| Crystal | Symmetry | System | Theory | Remark | Result |
|---|---|---|---|---|---|
| Pd2Si | P-62m | Cd replacing Pd, the lowest of the inequivalent sites | optB86b-vdW on r²SCAN geometries | not checked against measurements | solution energy (against bulk Cd and bulk Pd) 1.05 eV |
| gaseous CoF(iPr-amd)⁺ | - | quintet, cation of: (N,N'-diisopropylacetamidinato)fluorocobalt | ωB97X-D3(BJ) | a ground state's spin is unsure | Hirshfeld charge on the Co atom 0.58 e; Hirshfeld charge on the F atom -0.30 e; Hirshfeld charge on the N,N'-diisopropylacetamidinato ligand 0.72 e; Hirshfeld spin population on the Co atom 2.77; Hirshfeld spin population on the F atom 0.15; Hirshfeld spin population on the N,N'-diisopropylacetamidinato ligand 1.08 |
| Ge | Fd-3m | ordered alloy with Se on 1 of 16 Ge sites, neutral Ge15Se cell of symmetry F-43m, in tension along [111], other stresses relaxed | GGA-PBEsol | - | true tensile stress (at 1% tensile strain) 0.72 GPa; true tensile stress (at 2.5% tensile strain) 1.96 GPa; true tensile stress (at 5% tensile strain) 4.06 GPa; true tensile stress (at 7.5% tensile strain) 6.01 GPa; true tensile stress (at 10% tensile strain) 7.52 GPa; true tensile stress (at 12.5% tensile strain) 8.85 GPa |
| hydroxylated monoclinic HfO2 (001) with a bridging OH density of 7.6 nm⁻² | - | reaction O-H* + O-Ta(NMe2)4* → (O)2Ta(NMe2)3* + HNMe2 (later ligand exchange; following O-H* + Ta(NMe2)5 → O-Ta(NMe2)4* + HNMe2; the grafted Ta is bonded to two O and one OH of the surface), 1.06 nm² cell | RPBE//r²SCAN+rVV10 | not checked against measurements | reaction energy (to the separated products, at the best site found) -2.36 eV; reaction energy (to the adsorbed products, before desorption) -0.94 eV |
| amorphous 1:4:1 indium-gallium-zinc oxide | - | Zn atom (with a share of the trapped electrons; neighbours O at 1.92, 1.99 and 2.04 Å; nearest metal Zn at 2.51 Å; 1.68 Å from the defect) at an O vacancy (charge 0; the missing O was bonded to 1 In, 1 Ga and 2 Zn; nearest metals Zn at 1.7 Å, In at 1.7 Å, Zn at 1.8 Å, Ga at 2.4 Å and Ga at 3.6 Å) | r²SCAN | not checked against measurements; a learned potential made the glass; with the core hole its sign may differ | initial-state Zn 1s binding-energy shift (relative to its element's mean in the defect-free film) 0.86 eV; initial-state Zn 1s binding-energy shift (relative to the same atom without the defect) 0.87 eV |
| Ga vacancy (V_Ga) near the heterojunction of pseudomorphic Al0.25Ga0.75N with GaN(0001) | - | 4.2 Å into the Al0.25Ga0.75N from interface 1, the Ga face, (0001), of GaN against Al0.25Ga0.75N | HSE06 | one site in one model; a metastable level; the defect moves or rebonds away from this site; a broken-symmetry spin state; this method missed its lab check | transition level above valence band of GaN (+2/+1) 0.67 eV |
| Pca2_1 Hf0.5Zr0.5O2(111) ferroelectric capacitor with Ir(111) electrodes under short-circuit boundary conditions | - | 6 cation planes thick, ordered alloy, fcc Ir strained to fit the film, abrupt single-domain model, polarization counted from cubic fluorite, with 1/2 F added for each outermost cation at its top interface, polarized away from the top interface, at the interface that the polarization points away from | r²SCAN+rVV10 | not checked against measurements | areal density of contacts from the film's O to the electrode's Ir 8.8 per nm²; shortest length of contacts from the film's O to the electrode's Ir 1.89 Å; mean length of contacts from the film's O to the electrode's Ir 2.08 Å; areal density of contacts from the film's F to the electrode's Ir 2.2 per nm²; shortest length of contacts from the film's F to the electrode's Ir 2.34 Å; mean length of contacts from the film's F to the electrode's Ir 2.34 Å |
| gaseous Fe(C9H12Br)2 (C9H12Br has SMILES CC(C)(C)[c-]1ccc(Br)c1) | - | from the crystal with space group P21/c, 4 formula units per primitive cell | rev-vdW-DF2 | - | dipole moment 2.85 D; mean Fe-C bond length 2.035 Å |
| Ru | P63/mmc | Cl-Cl pair (Cl off-centre on a vacant Ru site), 96-site supercell, 2.84 Å apart, on lattice sites 2.71 Å apart, sharing no host neighbours, each Cl beside 3 Ru | RPBE on rescaled r²SCAN geometries | the same calculation in r2SCAN missed its lab check on indium's pairs in Cu and Ag; may include binding to the vacancy beside Cl | binding energy (positive if they attract) 1.024 eV |
| CH3CH2I* → CH2CH2I* + H* on acac-precovered Ir(111) (3.1 acac/nm²) | - | 1.61 nm² cell, acac: acetylacetonate | rev-vdW-DF2 | not checked against measurements; the layer rearranges into a higher form than its reference, and a lower one may exist; an adsorbed state may be short-lived; the layer rearranges into a lower form than its reference; the layer has a lower arrangement that the search missed; the search may have missed a lower arrangement of the layer | reaction energy (each species adsorbed separately) -0.06 eV |
| amorphous In-Ga-Zn oxide (In:Ga:Zn = 2:1:3) | - | 11 O atoms (those within 4 Å of the defect) at interstitial H (charge -1; as H on metal; nearest metals Zn at 1.6 Å, Zn at 1.7 Å, Zn at 2.8 Å, Zn at 2.8 Å and Ga at 3.0 Å) | r²SCAN | not checked against measurements; a learned potential made the glass; usually not the lowest form at this charge; without the cell's charged background, about 0.2 eV higher per unit of positive charge | mean initial-state O 1s binding-energy shift (relative to the same atoms without the defect) -0.21 eV |
| clean RuO2(110) surface | - | ordered monolayer of the sulfonic acid C12H26O3S (R-SO3H → RSO3* + H*, R = dodecyl, H* on a surface anion), 5.1 molecules per nm², 2 per cell | rev-vdW-DF2 | this kind of calculation missed its lab check; r2SCAN+rVV10's magnetism here may be an artefact; not every molecule is bonded to the surface; protons moved, so the layer isn't quite the equation's product; without spin, though the layer may be magnetic | monolayer thickness (from the uncoated surface's top atom to the molecules', not counting H) 16.5 Å |
| Si(100)-(2×1), with one F on each dimer atom | - | etch step (*Si)SiF3 + Cl(g) → *Si• + SiClF3(g) (Cl• breaking the last Si-Si back bond; once the site has reacted with 2 F2), 1.18 nm² cell | transition-state theory on r²SCAN+rVV10 | this method missed its lab check on barriers; a barrierless path may exist; semilocal DFT tends to lower or remove radicals' barriers; without the halogen atom's spin-orbit coupling | log10 of the rate of crossing the barrier in s⁻¹ (from the gas at 1 Torr, per free site, 25 °C) 4.7; log10 of the rate of crossing the barrier in s⁻¹ (from the gas at 1 Torr, per free site, 250 °C) 4.5; log10 of the rate of crossing the barrier in s⁻¹ (from the gas at 1 Torr, per free site, 600 °C) 4.5 |
| ordered AlSb0.125As0.875 | F-43m | Nb replacing Al, an ordered alloy, on the 16e site with 4 As neighbours at a mean 2.48 Å | HSE06 | - | zero phonon line (electron capture at charge +1) 1.29 eV; relaxation energy (electron capture at charge +1) 0.14 eV; mean phonon energy (electron capture at charge +1) 37 meV; lower bound on the Huang Rhys factor (electron capture at charge +1) 3.8; classical barrier to nonradiative capture (electron capture at charge +1) 2.39 eV; emission peak if radiative (electron capture at charge +1) 1.15 eV |
| O_i near the SiO2/Al0.25Ga0.75N interface, both polar faces of Al0.25Ga0.75N | - | 0.5 Å into the amorphous SiO2 from interface 2, the N face, (000-1), of Al0.25Ga0.75N against SiO2, bonded to 1 Ga + 1 Si at charge +2, bonded to 1 Ga + 1 Si at charge -2 | HSE06 | one site in one model; the defect moves or rebonds away from this site | net spin moment (charge state 0) 0.00 μB; length of the O atom's shortest bond, to Si (charge state 0) 1.578 Å; intrinsic atomic orbital (IAO) charge of the O atom (charge state 0) -0.85 e |
| amorphous 3:1:1 indium-gallium-zinc oxide | - | Ga atom (bonded to 4 O; 3.63 Å from the defect) at interstitial H (charge -1; as a hydroxyl; nearest metals Ga at 2.4 Å, Zn at 2.5 Å, In at 2.6 Å, In at 2.8 Å and In at 2.9 Å) | r²SCAN | such values missed their lab check; a learned potential made the glass; it may ionize in a larger cell; metals trap two of the electrons, and in HSE06 such forms are almost never as stable as charge +1; includes a lasting rearrangement of the glass | quadrupole coupling C_Q of ⁷¹Ga -21.0 MHz; field-gradient asymmetry η 0.38 |
| monoclinic Hf0.5Zr0.5O2, space group P21/c, with Sr on 3.12% and W on 3.12% of cation sites | - | stress-free, one quasi-random Hf15Zr15SrWO64 cell | HSE06 on r²SCAN+rVV10 geometries | not checked against measurements | calculated band gap (counting any defect levels) 3.8 eV |
| Si diffusion along the Σ5 (001) twist grain boundary in bcc Mo | - | - | r²SCAN | this method missed its lab check | activation energy including any defect formation (along [310]) 2.65 eV; activation energy including any defect formation (along [-130]) 2.65 eV; activation energy in the easiest direction minus the bulk's -1.58 eV; activation energy in the easiest direction minus the bulk's, plus the segregation energy -2.55 eV |
| O dangling bond (backed by one Ge) with F in place of the O near the interface of GeO2 on Ge(001) | - | 5.0 Å into the amorphous GeO2 from interface 2 | HSE06 | one site in one model | net spin moment (charge state 0) 0.00 μB; length of the F atom's shortest bond, to Ge (charge state 0) 1.704 Å; intrinsic atomic orbital (IAO) charge of the F atom (charge state 0) -0.52 e |
| aluminum vacancy (V_Al) in the vicinity of the Al2O3/Al0.25Ga0.75N(0001) interface | - | 4.1 Å into the Al0.25Ga0.75N from interface 2, the N face, (000-1), of Al0.25Ga0.75N against Al2O3, at a site bonded to 4 N | HISS | one site in one model; shallow levels aren't counted; the defect moves or rebonds away from this site; a broken-symmetry spin state | stable charge with the Fermi level at the VBM of Al0.25Ga0.75N 4 e; stable charge with the Fermi level at the CBM of Al0.25Ga0.75N -3 e |
| MgO | - | Au replacing Mg, charge -1 | r²SCAN | such values missed their lab check, which had only other elements; the frozen core may make Mg's shifts 10 to 20% too large | initial-state Mg 2p binding-energy shift from the perfect crystal (mean over 9 atoms 3.0 Å from the defect's centre) -0.27 eV; initial-state Mg 2p binding-energy shift from the perfect crystal (mean over 4 atoms 4.3 Å from the defect's centre) -0.64 eV |
| gas-phase ligand exchange TaH3Cp2 + SiH2Cl2 → TaH2Cp2Cl + SiH3Cl | - | - | transition-state theory with Eckart tunneling on PBE0-D3(BJ)//ωB97X-D3(BJ) | not checked against measurements; part of the path wasn't followed, so the barrier may be higher | log10 of the rate constant in cm³ molecule⁻¹ s⁻¹ (100 °C, high-pressure limit) -25.9; log10 of the rate constant in cm³ molecule⁻¹ s⁻¹ (200 °C, high-pressure limit) -23.6; log10 of the rate constant in cm³ molecule⁻¹ s⁻¹ (300 °C, high-pressure limit) -22.0; log10 of the rate constant in cm³ molecule⁻¹ s⁻¹ (400 °C, high-pressure limit) -20.9 |
| glassy GeS2 | - | reaction Ge-S + H2 → Ge-H + H-S of one molecule with one Ge-S bond, at one 2.26 Å bond picked as typical, with the attacked Ge bonded to 4 S, and the leaving S to 2 Ge at an angle of 83° to the bond | r²SCAN+rVV10 | not checked against measurements; a learned potential made the glass | energy of the molecule beside the bond before it reacts (relative to the free gas and the empty glass) -0.05 eV |
| gas-phase ligand-exchange reaction Co(CH2CHCH2)(CO)3 + TiCl4 → CoCl(CO)3 + Ti(CH2CHCH2)Cl3 | - | - | ωB97X-D3(BJ) | - | Co-C distance (reacting bond in the first reactant) 1.99 Å; Co-C Mayer bond order (reacting bond in the first reactant) 1.93; Hirshfeld charge on the Co in the first reactant -0.02 e; Ti-Cl distance (reacting bond in the second reactant) 2.16 Å; Ti-Cl Mayer bond order (reacting bond in the second reactant) 1.20; Hirshfeld charge on the Ti in the second reactant 0.42 e |
| ordered AlSb0.5As0.5 | P-4m2 | Er replacing Al, an ordered alloy, in the growth that favours it most, with chemical potentials relative to the elements of -2.35 eV for Er and 0 eV for Al | r²SCAN+rVV10 with HSE06 band edges | the defect may not keep this charge in a larger cell; the guest's 4f shell is frozen; not checked against measurements | formation energy with Fermi level at valence band top (charge +2) 2.90 eV; formation energy with Fermi level at valence band top (charge +1) 2.31 eV; formation energy with Fermi level at valence band top (charge -1) 3.79 eV |
| 2×1-reconstructed Si0.5Ge0.5(100) surface, one H on each dimer atom, after it has adsorbed 3.3 HCl per nm² | - | reaction HCl(g) → HCl(surface, split or whole), 1.23 nm² cell | rev-vdW-DF2//r²SCAN+rVV10 | r2SCAN+rVV10 missed its lab check on metals; a rebuilt layer, which a real surface needn't reach; one random arrangement of the alloy | mean reaction energy (from zero up to this coverage) -0.82 eV; mean reaction energy (from 2.4 per nm² up to this coverage) -0.61 eV |
| Si3H8* dissociation to SiH3SiH2SiH2* + H* on the (111) face of Si-terminated NiSi2 carrying 1.7 PF3 per nm² | - | 1.15 nm² cell | RPBE//rev-vdW-DF2 | only an estimate, as no saddle converged; it binds differently on the clean surface | energy of the transition state less that on the clean surface, both relative to the gas -0.17 eV |
| Pt2Al3 | P-3m1 | free-standing 0.81 nm diameter [0001] nanowire, 17 atoms per repeat, as Al10Pt7 | RPBE on rescaled r²SCAN geometries | not checked against measurements | excess energy over the bulk crystal (0 K, surplus atoms referred to Pt metal) 0.666 eV/atom; excess energy per nominal surface area (0 K, surplus atoms referred to Pt metal) 1.33 J/m² |
| α-cristobalite SiO2(101) with 4.9 single silanols per nm² | - | band of the Si-O stretch of OH bonded to Si (mixed with the motion of the slab's own bonds; the lower in wavenumber of 2 such; 3 modes per cell) at the reacting site after the step O-SiMe3* + MoO2Cl2 → O-MoO2Cl* + SiMe3Cl (earlier: SiMe3(NMe2) binds at O-H and loses NMe2 as HNMe2), 1.6 nm² cell | GGA-PBEsol | the product may have lower forms | mean length of the stretching bonds 1.638 Å |
| fivefold-coordinated site on ScF3(100) | - | reaction Sc(OH)* + 2 F* → Sc vacancy + ScF2(OH)(g) at a top Sc atom (originally bonded to 5 F), 1.62 nm² cell | rev-vdW-DF2//r²SCAN+rVV10 | not checked against measurements; includes a rearrangement of the surface; the vacancy's form may be peculiar to r2SCAN+rVV10 | desorption energy of the etch product 5.15 eV |
| AlN | - | S–C complex (S_N–C_N), charge +1, spin 1/2, about Cs symmetry, nucleus: Al with 3 N at 1.87 to 1.89 Å and 1 C at 2.03 Å, 2.03 Å from the atom with the most spin | r²SCAN on HSE06 geometries | the isotropic part lacks core polarization | isotropic ²⁷Al hyperfine coupling a 44.0 MHz; axial ²⁷Al hyperfine coupling b (A∥ = a + 2b) 14.7 MHz |
| GaAl7N8 | Cm | Se on N's site, an ordered alloy, on the 4b site with 3 Al + 1 Ga neighbours at a mean 1.90 Å, with the pure elements as reservoirs | rev-vdW-DF2 with HSE06 band edges | a lower state may be missing; not converged with the cell's size; not checked against measurements | formation energy with Fermi level in mid gap 3.84 eV; most stable charge with Fermi level in mid gap 1 e |